the Cu vacancy on fcc Cu(311), ideal cut by r2SCAN (remark: not checked against measurements) => formation energy E_f, bulk reference 0.29 eV
the reaction ScCl* → Sc* + Cl* on Al/Sc-terminated Al3Sc(111) by RPBE//rev-vdW-DF2 (remark: the saddle has no imaginary mode on a rigid slab; the top lies below the separated reactants or products) => intrinsic activation energy of the surface step, from the adsorbed reactant 1.06 eV
free pair of neutral chlorine and calcium atoms, most stable electronic state found by scalar-relativistic r2SCAN => E(next) − E(lowest) for the electron configurations found at R = 0.15 Å 0.27 eV, E(next) − E(lowest) for the electron configurations found at R = 0.2 Å 0.50 eV, E(next) − E(lowest) for the electron configurations found at R = 0.25 Å 0.82 eV, E(next) − E(lowest) for the electron configurations found at R = 0.35 Å 0.61 eV, E(next) − E(lowest) for the electron configurations found at R = 0.4 Å 0.12 eV, E(next) − E(lowest) for the electron configurations found at R = 0.45 Å 0.67 eV
the product complex of the gas-phase reaction MoCl5 + Si(OSiH3)3 → MoCl4 + SiCl(OSiH3)3, triplet; second reactant: a molecular model of an E′ centre, which is a threefold Si with an unpaired electron; surface modeled: silica by ωB97X-D3(BJ) => Mo-Cl internuclear distance for the bond broken in going from reactants to products 2.67 Å, Mayer bond order of the Mo–Cl bond broken in the reaction 0.36, distance between the Si and Cl atoms that become bonded in the reaction 2.10 Å, Si–Cl Mayer BO (bond made in the reaction) 0.94
Sc-doped wurtzite AlN with Sc on 50% of cation sites, (0001) thin film, +2% epitaxial strain, one Al₂₄Sc₂₄N₄₈ SQS supercell, lowest unconstrained path found for ferroelectric switching of 48 f.u. by r2SCAN (remark: not checked against measurements) => ferroelectric switching barrier 17.7 meV per formula unit
diamond cubic Si (space group Fd-3m), Se on Si's site next to interstitial F, charge +1, atom: Se with 6 Si at 2.40 to 3.04 Å and 1 F at 2.49 Å, part of the defect by r2SCAN ΔSCF (remark: such values missed their lab check, which had only other elements; one k-point can split like atoms by about 0.3 eV; less sure, as charge may have moved towards the hole) => Se 3d binding energy minus that of selenium substituting for silicon in charge state 0 0.08 eV, core-hole screening contribution to the Se 3d binding-energy shift with respect to substitutional Se_Si with charge 0 0.16 eV
monoclinic ZrO2 (space group P21/c), Bi on Zr's site by r2SCAN with HSE06 band edges (remark: a further charge may be stable; this method missed its lab check) => upper limit of the stable charge-state range 1 e, lowest stable defect charge state -1 e
Rh on Ru's site in amorphous Ru72B28, mean over sites by RPBE on r2SCAN geometries (remark: not checked against measurements; a learned potential made the glass) => E_sub with μ_Rh and μ_Ru set to the bulk elements -0.12 eV
the reaction CHNH2* → NH2* + CH* on Si-terminated hexagonal MoSi2(10-11) by rev-vdW-DF2 (remark: this method missed its lab check) => intrinsic activation energy of the surface step, from the adsorbed reactant 0.70 eV
reaction CH₃CNC* + O* → CH₂CNC* + OH* on the Ru(101̄5) surface by RPBE//rev-vdW-DF2 (remark: not checked against measurements) => surface reaction energy ΔE, each adsorbate in its own cell 0.43 eV
unsupported (100) thin film of β-phase (C2/m) Ga₂O₃ with a thickness of 6 cation layers, hkl for a 12.2 × 3.0 × 5.8 Å cell, ε_biax = -2%, bare by r2SCAN+rVV10 (remark: not checked against measurements; the k-mesh can miss a band edge) => electron affinity from the bulk CBM, averaged over both surfaces 4.35 eV
hydrogen-covered Si(001)-(2×1) surface, apart from the reaction site, with one carbon atom in the nearest equivalent top-layer site that has no bond to the reaction site, reaction Ge2H6(g) → GeH3* + GeH3* (dissociative adsorption) at the two atoms of one dimer (bare Si and bare Si), 2.36 nm² slab cell by r2SCAN+rVV10 (remark: this method missed its lab check on barriers; a lower path may exist; other bonds change too; the product isn't quite the equation's) => activation energy for the back reaction 1.43 eV